Formula	Symmetry	Case	Method	Result
Bi10Te3	R-3m	-	SG4	density of states within about 0.4 eV of the Fermi level 0.185 states/eV per atom
RbCoSe2	C2/c	-	DFT (PBEsol)	density of states within about 0.4 eV of the Fermi level 0.863 states/eV per atom; largest spin moment on one atom 1.037 μB
Ga2SbP3	P3m1	on the lattice of Ga2AlP3	DFT (PBEsol)	density of states within about 0.4 eV of the Fermi level 0.241 states/eV per atom
HfSnTe4	P-3m1	at p = 8 GPa	HSE12	density of states within about 0.4 eV of the Fermi level 0.230 states/eV per atom